First-principles data

Q: What does HSE06 give for HfNiGe [#186]?
A: The computed Eg is 0.00 eV.

Task: estimate the HSE12s result for Pd2GaAl2 [C2/m].
Answer: computed Eg 0.00 eV

Q: What does mBJ give for Cu2B2S3Se [#5] (+1% biaxial strain in the (001) plane)?
A: The computed Eg is 2.17 eV.

Q: What does HSE06 give for Mg2Si [P63/mmc]?
A: The computed Eg is 0.00 eV.
When Mg2Si (antifluorite, Fm-3m) is measured, the band gap is 0.77 eV (0 K, indirect).